DFT results

With r2SCAN+rVV10, we obtain for Cs₄CdSb₂ (space group R3̄m, #166) an n-type DOS effective mass of 0.28 m_0, a 300 K effective density of conduction-band states N_C of 3.8e+18 per cm³, an energy separation to the next conduction band of 0.86 eV, an effective mass of holes of 1.6 m_0, a hole density-of-states effective mass of 3.1 m_0 and a valence band effective density of states N_v at 300 K of 1.4e+20 per cm³.

With r2SCAN+rVV10, we obtain for MnNb4Te8 (space group P63/mmc) a net magnetization of 0.0 μB per atom.

With r2SCAN, we obtain for Ca₄AuZn₃ (space group Pmm2, #25) a plasma energy of 4.49 eV, a r.m.s. Fermi speed of 5.56 ×10⁵ m/s, a ρ_0 × λ of 14.5 ×10⁻¹⁶ Ω m², a lowest plasma frequency ω_p of 3.34 eV, a ħω_p (max) of 5.48 eV and a ρ_0λ along the best axis of 10.2 ×10⁻¹⁶ Ω m².

Calculations on Ca₂RuInN (space group P4/mmm, #123) with r2SCAN yield an imaginary dielectric function ε_2 (interband only) at 3 eV of 5.1 and an imaginary dielectric function ε_2 (interband only) at 5 eV of 5.6.